DFT results

## ZnCu₅Pt₂ in Pbam, neutral Zn on the Cu site (site 3 of 3), 32-atom supercell, elemental reference states
DFT (PBEsol) results
defect formation enthalpy ΔH_f: -0.58 eV

## YbZn2As2 in P-3m1, neutral As vacancy, 30-atom cell, from the pure elements
DFT (PBEsol) results
defect formation enthalpy ΔH_f: 2.42 eV